First-principles data

Formula; System; Theory; Remark; Result
amorphous 3:1:1 indium-gallium-zinc oxide; In atom (bonded to 5 O at 2.05 to 2.34 Å), defect-free, quenched sample 5; r2SCAN with semicore states; "such values missed their lab check, which had only other elements; a learned potential made the glass"; ¹¹⁵In C_Q 276 MHz
amorphous indium-gallium oxide (2:1 In:Ga); "In atom (bonded to 6 O; 3.34 Å from the defect) at an O vacancy (charge 0; the missing O was bonded to 3 In; nearest metals In at 1.6 Å, In at 1.9 Å, In at 2.3 Å, In at 3.3 Å and In at 3.5 Å)"; r²SCAN; "such values missed their lab check, which had only other elements; a learned potential made the glass"; "¹¹⁵In C_Q 220 MHz; EFG asymmetry parameter η 0.64"
amorphous indium-gallium oxide (3:1 In:Ga); In atom (bonded to 6 O at 2.05 to 2.34 Å), defect-free, quenched sample 5; r2SCAN with semicore states; "such values missed their lab check, which had only other elements; a learned potential made the glass"; ¹¹⁵In C_Q -143 MHz
amorphous indium-gallium oxide (1:2 In:Ga); "In atom (bonded to 6 O; to 5 O without the defect; 2.47 Å from the defect) at an O vacancy holding two H (charge +2; as one H on metal and a hydroxyl; the missing O was bonded to 1 In and 2 Ga; nearest metals Ga at 1.9 Å, In at 2.2 Å, Ga at 2.5 Å, Ga at 2.8 Å and Ga at 3.6 Å)"; HSE06 on r2SCAN geometries; "such values missed their lab check, which had only other elements; a learned potential made the glass"; ¹¹⁵In C_Q -217 MHz
amorphous 1:4:1 indium-gallium-zinc oxide; "In atom (bonded to 5 O; 3.60 Å from the defect) at interstitial H (charge -1; as H on metal; nearest metals Ga at 1.8 Å, In at 1.9 Å, Ga at 2.2 Å, Ga at 3.2 Å and Ga at 3.3 Å)"; r²SCAN; "such values missed their lab check, which had only other elements; a learned potential made the glass; usually not the lowest form at this charge; includes a lasting rearrangement of the glass"; "¹¹⁵In C_Q -222 MHz; EFG asymmetry parameter η 0.62"
a-In2O3; "In atom (bonded to 5 O; to 6 O without the defect; 2.57 Å from the defect) at an O vacancy (charge +2; the missing O was bonded to 4 In; nearest metals In at 2.1 Å, In at 2.1 Å, In at 2.6 Å, In at 3.0 Å and In at 3.5 Å)"; r²SCAN; "such values missed their lab check, which had only other elements; a learned potential made the glass"; "¹¹⁵In C_Q 143 MHz; EFG asymmetry parameter η 0.84"
amorphous indium-zinc oxide (5:1 In:Zn); "In atom (bonded to 5 O; 3.67 Å from the defect) at an O vacancy (charge +2; the missing O was bonded to 1 In and 2 Zn; nearest metals Zn at 2.0 Å, Zn at 2.1 Å, In at 2.3 Å, Zn at 3.2 Å and In at 3.6 Å)"; r²SCAN; "such values missed their lab check, which had only other elements; a learned potential made the glass"; "¹¹⁵In C_Q 371 MHz; EFG asymmetry parameter η 0.31"
amorphous In-Ga-Zn oxide (In:Ga:Zn = 2:1:3); "In atom (bonded to 6 O; 3.69 Å from the defect) at interstitial H (charge +1; as a hydroxyl; nearest metals Zn at 2.4 Å, In at 2.5 Å, Zn at 2.7 Å, In at 2.7 Å and Ga at 3.0 Å)"; LAK on r2SCAN geometries; "such values missed their lab check, which had only other elements; a learned potential made the glass; includes a lasting rearrangement of the glass"; ¹¹⁵In C_Q 212 MHz
amorphous 5:1:6 indium-gallium-zinc oxide; "In atom (bonded to 5 O; 2.96 Å from the defect) at an O vacancy holding two H (charge 0; as two H on metals; the missing O was bonded to 1 In and 2 Zn; nearest metals Zn at 1.9 Å, In at 2.1 Å, Zn at 2.1 Å, Zn at 2.8 Å and Zn at 3.0 Å)"; LAK on r2SCAN geometries; "such values missed their lab check, which had only other elements; a learned potential made the glass; includes a lasting rearrangement of the glass"; ¹¹⁵In C_Q -169 MHz
amorphous In-Ga-Zn oxide (In:Ga:Zn = 10:1:1); "In atom (bonded to 6 O; 3.33 Å from the defect) at an O vacancy with one H 2.5 Å away (charge -1; as H on metal; the missing O was bonded to 3 In and 1 Ga; the metals nearest to the vacant site are Ga at 1.6 Å, In at 2.1 Å, In at 2.2 Å, In at 2.4 Å and In at 3.6 Å)"; r²SCAN; "such values missed their lab check, which had only other elements; a learned potential made the glass; the structure isn't a minimum in HSE06; metals trap two of the electrons, and in HSE06 such forms are almost never as stable as charge +1"; "¹¹⁵In C_Q -381 MHz; EFG asymmetry parameter η 0.35"
amorphous 3:2:1 indium-gallium-zinc oxide; "In atom (bonded to 5 O; 2.69 Å from the defect) at interstitial H (charge -1; as a hydroxyl; nearest metals Ga at 2.6 Å, In at 2.7 Å, In at 2.8 Å, In at 3.0 Å and In at 3.4 Å)"; HSE06 on r2SCAN geometries; "such values missed their lab check, which had only other elements; a learned potential made the glass; it may ionize in a larger cell; metals trap two of the electrons, and in HSE06 such forms are almost never as stable as charge +1"; ¹¹⁵In C_Q -332 MHz
amorphous 2:3:1 indium-gallium-zinc oxide; "In atom (bonded to 5 O; to 6 O without the defect; 2.52 Å from the defect) at an O vacancy holding one H (charge +1; as H on metal; the missing O was bonded to 1 In and 2 Ga; nearest metals Ga at 1.6 Å, In at 2.5 Å, Ga at 2.8 Å, Ga at 2.8 Å and In at 3.2 Å)"; HSE06 on r2SCAN geometries; "such values missed their lab check, which had only other elements; a learned potential made the glass; includes a lasting rearrangement of the glass"; ¹¹⁵In C_Q 354 MHz
amorphous 1:1:2 indium-gallium-zinc oxide; "In atom (with a share of the trapped electrons; neighbours O at 2.14, 2.24, 2.25 and 2.50 Å; nearest metal Zn at 2.92 Å; 3.23 Å from the defect) at interstitial H (charge -1; as a hydroxyl; nearest metals Zn at 2.4 Å, Zn at 2.5 Å, Zn at 2.5 Å, Ga at 2.5 Å and Zn at 2.9 Å)"; r²SCAN; "such values missed their lab check, which had only other elements; a learned potential made the glass; it may ionize in a larger cell; metals trap two of the electrons, and in HSE06 such forms are almost never as stable as charge +1"; "¹¹⁵In C_Q -275 MHz; EFG asymmetry parameter η 0.30"
amorphous 4:1:1 indium-gallium-zinc oxide; "In atom (bonded to 5 O; to 4 O without the defect; 3.97 Å from the defect) at an O vacancy with one H 2.5 Å away (charge -1; as H on metal; the missing O was bonded to 4 In; the metals nearest to the vacant site are In at 1.9 Å, In at 2.0 Å, In at 2.0 Å, In at 2.4 Å and In at 3.7 Å)"; HSE06 on r2SCAN geometries; "such values missed their lab check, which had only other elements; a learned potential made the glass; the structure isn't a minimum in HSE06; it may ionize in a larger cell; metals trap two of the electrons, and in HSE06 such forms are almost never as stable as charge +1; includes a lasting rearrangement of the glass"; ¹¹⁵In C_Q 244 MHz
amorphous In-Ga-Zn oxide (In:Ga:Zn = 2:1:2); "In atom (bonded to 5 O; to 4 O without the defect; 2.66 Å from the defect) at interstitial H (charge +1; as a hydroxyl; nearest metals Zn at 2.4 Å, In at 2.7 Å, In at 2.7 Å, In at 2.8 Å and Zn at 2.9 Å)"; r²SCAN; "such values missed their lab check, which had only other elements; a learned potential made the glass"; "¹¹⁵In C_Q 86 MHz; EFG asymmetry parameter η 0.60"
amorphous In-Zn oxide (In:Zn = 2:1); "In atom (with a share of the trapped electrons; neighbours O at 2.11, 2.22, 2.35 and 2.47 Å; nearest metal In at 2.85 Å; 1.99 Å from the defect) at an O vacancy holding one H (charge -1; as H on metal; the missing O was bonded to 3 In; nearest metals In at 1.9 Å, In at 2.0 Å, In at 2.7 Å, Zn at 3.0 Å and Zn at 3.1 Å)"; LAK on r2SCAN geometries; "such values missed their lab check, which had only other elements; a learned potential made the glass; it may ionize in a larger cell; metals trap two of the electrons, and in HSE06 such forms are almost never as stable as charge +1"; "¹¹⁵In C_Q -285 MHz; EFG asymmetry parameter η 0.79"
low-density a-InGaZnO4 (ρ = 5.24 g/cm³); "In atom (bonded to 5 O; to 4 O without the defect; 3.56 Å from the defect) at interstitial H (charge +1; as a hydroxyl; nearest metals Ga at 2.4 Å, Ga at 2.6 Å, In at 2.8 Å, In at 3.1 Å and Zn at 3.3 Å)"; HSE06 on r2SCAN geometries; "such values missed their lab check, which had only other elements; a learned potential made the glass; includes a lasting rearrangement of the glass"; ¹¹⁵In C_Q 394 MHz
amorphous 4:2:3 indium-gallium-zinc oxide; "In atom (neighbours O at 2.09, 2.11, 2.13 and 2.14 Å; nearest metal Zn at 3.11 Å; 2.34 Å from the defect) at an O vacancy (charge +2; the missing O was bonded to 1 In, 1 Ga and 1 Zn; nearest metals In at 2.3 Å, Zn at 2.7 Å, Zn at 2.7 Å, Ga at 3.2 Å and Ga at 3.4 Å)"; r²SCAN; "such values missed their lab check, which had only other elements; a learned potential made the glass; includes a lasting rearrangement of the glass; the sign means little, as η is near 1"; "¹¹⁵In C_Q 206 MHz; EFG asymmetry parameter η 0.92"
amorphous In-Ga-Zn oxide (In:Ga:Zn = 3:1:2); "In atom (bonded to 5 O; 2.50 Å from the defect) at an O vacancy (charge +2; the missing O was bonded to 3 In; nearest metals In at 2.5 Å, In at 2.6 Å, In at 3.0 Å, Zn at 3.2 Å and Zn at 3.4 Å)"; r²SCAN; "such values missed their lab check, which had only other elements; a learned potential made the glass"; "¹¹⁵In C_Q 400 MHz; EFG asymmetry parameter η 0.18"
amorphous indium-zinc oxide (1:1 In:Zn); "In atom (bonded to 5 O; to 6 O without the defect; 2.88 Å from the defect) at an O vacancy (charge 0; the missing O was bonded to 3 In and 1 Zn; nearest metals Zn at 1.6 Å, In at 2.0 Å, In at 2.0 Å, In at 2.9 Å and In at 3.1 Å)"; HSE06 on r2SCAN geometries; "such values missed their lab check, which had only other elements; a learned potential made the glass"; ¹¹⁵In C_Q 146 MHz
amorphous 5:1:3 indium-gallium-zinc oxide; In atom (bonded to 5 O at 2.04 to 2.38 Å), defect-free, quenched sample 5; LAK on r2SCAN geometries; "such values missed their lab check, which had only other elements; a learned potential made the glass"; ¹¹⁵In C_Q 191 MHz
amorphous indium-zinc oxide (1:2 In:Zn); In atom (bonded to 5 O at 2.09 to 2.26 Å), defect-free, quenched sample 7; LAK on r2SCAN geometries; "such values missed their lab check, which had only other elements; a learned potential made the glass"; ¹¹⁵In C_Q -95 MHz
amorphous In-Zn oxide (In:Zn = 1:3); "In atom (bonded to 6 O; to 5 O without the defect; 3.42 Å from the defect) at an O vacancy holding two H (charge +2; as one H on metal and a hydroxyl; the missing O was bonded to 4 Zn; nearest metals Zn at 1.9 Å, Zn at 1.9 Å, Zn at 2.1 Å, Zn at 3.2 Å and Zn at 3.4 Å)"; LAK on r2SCAN geometries; "such values missed their lab check, which had only other elements; a learned potential made the glass"; ¹¹⁵In C_Q -220 MHz